Computed values

Calculations on a Zn atom (bonded to 5 O; 2.66 Å from the defect) at interstitial H (charge +1; as a hydroxyl; nearest metals Ga at 2.5 Å, Zn at 2.6 Å, Zn at 2.7 Å, In at 2.7 Å and Zn at 3.1 Å) in InGaZnO4 with an amorphous structure with r²SCAN (remark: such values missed their lab check; a learned potential made the glass) yield a quadrupole coupling C_Q of ⁶⁷Zn of 13.5 MHz and a field-gradient asymmetry η of 0.34.